First-principles data

[DFT (PBEsol)] monoclinic Mo5V2 (C2/m, No. 12): bulk modulus = 259 GPa